{"formula": "gas-phase reaction Zr(GeH3)(NMe2)3 → Zr(NMe2)3 + GeH3", "xc": "CCSD(T)//PBE0-D3(BJ)", "remark": "not checked against measurements", "reaction enthalpy for bond cleavage at 298 K [kJ/mol]": 288.7}
{"formula": "dissociative electron attachment to gas-phase GeHFCl2 yielding H⁻ and GeFCl2", "xc": "CCSD(T)//ωB97X-D3(BJ)", "remark": "not checked against measurements", "thermodynamic threshold energy at 0 K [eV]": 2.78}
{"formula": "clean Ru(0001)", "case": "surface Ru atom (bonded to 9 Ru, and to O and C of the adsorbate; level with the adsorbate-free surface's top heavy atom) beside reacted tricarbonyl(2,3-dimethylbutadiene)ruthenium (split into C8H10O2Ru (on Ru) and CO (on Ru)), areal coverage of 0.99 per square nanometer", "xc": "PBEsol ΔSCF on r²SCAN+rVV10 geometries", "remark": "its lab check passed, but had no case like this; other products may be lower", "binding energy E_b of the ruthenium 3d5/2 level with respect to the Fermi energy after calibration to one experimental line [eV]": 279.89, "Ru 3d5/2 BE shift from the substrate signal [eV]": -0.11}
{"formula": "gas-phase reaction Cu(dmap)2 → Cu(dmap) + dmap", "case": "dmap: 1-dimethylamino-2-propoxide", "xc": "a collision-limit estimate on r²SCAN-D4//PBE0-D3(BJ) with Lindemann falloff", "remark": "not checked against measurements", "lg(k_upper / s⁻¹) at 300 °C, 100 Pa of N2": -11.5}